Simulation summary

Li9BiSb2 (space group Immm) by DFT-LDA => harmonic average of the effective mass of holes over crystal directions 0.251 m_0, polycrystalline shear modulus in the Voigt-Reuss-Hill approximation 28.21 GPa, E_VRH 67.01 GPa, maximum phonon frequency at Γ (simulation cell) 409.1 cm^-1, mixing energy relative to Li₃Sb and Li₃Bi in the Fm3̄m structure 1.203 meV atom⁻¹, Poisson's ratio (Hill) 0.188